First-principles data

| Compound | Symmetry | System | Functional | Remark | Result |
|---|---|---|---|---|---|
| (101)-oriented alpha-cristobalite SiO₂ with 4.9 Q3 Si-OH surface sites per nm² | - | band of the antisymmetric N-C stretch of CH3 bonded to N (mixed with the rock of CH3 bonded to N; the 2nd highest in wavenumber of 3 such; one mode per cell) at the reacting site after the step Hf-O-H* + SiH(NMe2)3 → Hf-O-SiH(NMe2)2* + HNMe2 (earlier: HfCl4 binds at O-H and loses Cl as HCl, then H2O replaces the grafted group's Cl with OH, releasing HCl (three times)), 1.6 nm² cell | PBEsol | such values missed their lab check in r2SCAN+rVV10; the product may have lower forms | harmonic vibrational wavenumber ν̃ 1134 1/cm |
| β-Si3N4(0001) with 6.0 NH2 and 6.0 NH per nm² | - | band of the bend of CH bonded to two C and Ru (mixed with the C-C stretch of CH bonded to two C and Ru; the 2nd highest in wavenumber of 4 such; 2 modes per cell) at the reacting site after the step N-H* + RuCp2 → N-Ru(C5H5)* + CpH, 1.5 nm² cell | HSE06-D3(BJ) | such values missed their lab check in r2SCAN+rVV10; the product may have lower forms | intensity-weighted average harmonic wavenumber 1072 1/cm |
| monoclinic HfO2 | P21/c | Sc on Hf's site next to Si on Hf's site, charge -2, C1 symmetry, local vibrational mode: the highest of 2, mainly a stretch of O-Si | HSE06 at r2SCAN's lattice | its lab check passed, but had no case like this | ω_harm 907 1/cm |